First-principles data

free-standing (011) slab of polar orthorhombic (Pca21) ZrO2 with 8 cation layers, polar axis c, with 1 × (O replaced by N on the positive face and O replaced by F on the negative face) per 38 Å² cell by r2SCAN+rVV10 (remark: not checked against measurements; the k-mesh can miss a band edge) → ionisation energy of the positively polarised face 6.08 eV, IP (P⁻ surface) 6.11 eV, EA (positive polar face) 2.24 eV, electron affinity (EA) on the face with negative polarisation charge 2.27 eV, computed E_gap (counting any surface states) 3.84 eV